First-principles data

[PET-OMat-S (machine-learned potential)] RbUAuSe3 (Cmcm), (110) surface, 7.9 Å film: surface energy per unit area = 0.38 J/m^2